W16Mo15Ru (space group Immm) / LDA / mass density: 15.31 g cm⁻³ / energy above the convex hull of competing phases: 33 meV per atom / density of states at the Fermi energy: 0.66 per eV per atom
BaIr₃O₆ (space group C2/m) / r2SCAN / mass density: 8.81 g cm⁻³ / energy above the convex hull of competing phases: 111 meV per atom / cohesive energy of the solid: 5.27 eV atom⁻¹ / density of states at the Fermi energy: 0.34 per eV per atom
Ba3SnIr2O9 (space group P63/mmc) / r2SCAN / mass density: 8.49 g cm⁻³ / cohesive energy of the solid: 5.29 eV atom⁻¹
CsZr₆O₆N₃ (space group P-31m) / r2SCAN / mass density: 5.06 g cm⁻³ / energy above the convex hull of competing phases: 119 meV per atom / cohesive energy of the solid: 6.86 eV atom⁻¹ / density of states at the Fermi energy: 0.27 per eV per atom
Ti₂TaNb₂O₇(PO₄)₃ (space group P2/c) / r2SCAN / mass density: 4.60 g cm⁻³ / energy above the convex hull of competing phases: 39 meV per atom / cohesive energy of the solid: 6.32 eV atom⁻¹
Sn₂Nb₂O₇ (space group P2₁) / r2SCAN+rVV10 / mass density: 5.84 g cm⁻³ / cohesive energy of the solid: 6.01 eV atom⁻¹
Li5Ni8Cu3Bi8 (space group R-3m) / r2SCAN+rVV10 / mass density: 9.35 g cm⁻³ / cohesive energy of the solid: 3.41 eV atom⁻¹ / density of states at the Fermi energy: 0.45 per eV per atom
Sr₃₉LaCu₁₅CdO₆₄ (space group P1) / r2SCAN+U / mass density: 5.49 g cm⁻³ / energy above the convex hull of competing phases: 51 meV per atom
Zr₄Pt₁₃Au₃ (space group C2/m) / r2SCAN / mass density: 17.63 g cm⁻³ / energy above the convex hull of competing phases: 34 meV per atom / cohesive energy of the solid: 6.19 eV atom⁻¹
PtCu3 (space group I4132) / r2SCAN / mass density: 12.68 g cm⁻³ / energy above the convex hull of competing phases: 81 meV per atom / cohesive energy of the solid: 4.42 eV atom⁻¹ / density of states at the Fermi energy: 0.39 per eV per atom
InAl2Sb3 (space group Cc) / r2SCAN+rVV10 / mass density: 4.80 g cm⁻³ / energy above the convex hull of competing phases: 1 meV per atom / cohesive energy of the solid: 3.31 eV atom⁻¹
CuMn₁₅Se₁₅Br (space group Cm) / HSE06 / mass density: 4.33 g cm⁻³ / energy above the convex hull of competing phases: 25 meV per atom
Sr₇Si₂₁N₃₂ (space group Cm) / r2SCAN / mass density: 3.78 g cm⁻³ / energy above the convex hull of competing phases: 26 meV per atom / cohesive energy of the solid: 5.74 eV atom⁻¹
CaAg₇BeAl₇Te₁₆ (space group P2) / HSEsol / mass density: 5.25 g cm⁻³
LaNi₂Al₃ (space group Cmcm) / r2SCAN / mass density: 5.54 g cm⁻³ / energy above the convex hull of competing phases: -22 meV per atom / cohesive energy of the solid: 4.66 eV atom⁻¹ / density of states at the Fermi energy: 0.42 per eV per atom
CoSnIrTe₂S (space group P2₁) / r2SCAN+rVV10 / mass density: 9.30 g cm⁻³ / energy above the convex hull of competing phases: 125 meV per atom / cohesive energy of the solid: 4.30 eV atom⁻¹
Tl₂TeO₃ (thallium tellurite) (space group Pban) / r2SCAN / mass density: 7.54 g cm⁻³ / energy above the convex hull of competing phases: -24 meV per atom / cohesive energy of the solid: 3.48 eV atom⁻¹
CsBi₆Hf₁₅N₁₂ (space group P-31m) / r2SCAN / mass density: 11.52 g cm⁻³ / energy above the convex hull of competing phases: 70 meV per atom / cohesive energy of the solid: 6.28 eV atom⁻¹ / density of states at the Fermi energy: 0.31 per eV per atom
Y₅Hf₃N₈ (space group P4/mmm) / r2SCAN / mass density: 8.51 g cm⁻³ / cohesive energy of the solid: 6.80 eV atom⁻¹ / density of states at the Fermi energy: 0.189 per eV per atom
KNaLaNbO₅ (space group P4/nmm) / r2SCAN / mass density: 4.48 g cm⁻³ / cohesive energy of the solid: 5.87 eV atom⁻¹
Cu₁₅TaNb₄S₂₀ (space group P-42m) / r2SCAN / mass density: 4.40 g cm⁻³ / energy above the convex hull of competing phases: 18 meV per atom / cohesive energy of the solid: 4.47 eV atom⁻¹
ordered HfTe₀.₅Se₁.₅ (space group P-3m1) / r2SCAN+rVV10 / mass density: 7.43 g cm⁻³ / energy above the convex hull of competing phases: 11 meV per atom / cohesive energy of the solid: 5.39 eV atom⁻¹
TlBi₁₂O₂₀ (space group I23) / r2SCAN / mass density: 9.42 g cm⁻³ / energy above the convex hull of competing phases: 33 meV per atom / cohesive energy of the solid: 3.81 eV atom⁻¹ / density of states at the Fermi energy: 0.36 per eV per atom
La₆UN₈ (space group Fm-3m) / r2SCAN / mass density: 6.90 g cm⁻³ / energy above the convex hull of competing phases: 74 meV per atom